Calculated properties

| Formula | Space group | Functional | Remark | Highest optical phonon frequency at Γ [cm⁻¹] |
|---|---|---|---|---|
| MgGa₂Te₄ | #121 | r²SCAN+rVV10 | without LO-TO splitting | 264 |
| Mg₂SnSiAs₄ | #82 | r²SCAN+rVV10 | without LO-TO splitting | 384 |